Calculated properties

In at a Σ = 13 (320)[001] symmetric tilt GB in face-centred cubic Cu, Cu-site substitution at the site of greatest compression, GB area per solute 0.69 nm² / r2SCAN meta-GGA (remark: this method missed its lab check) / segregation energy relative to a substitutional site in bulk Cu (negative = favorable segregation) 0.06 eV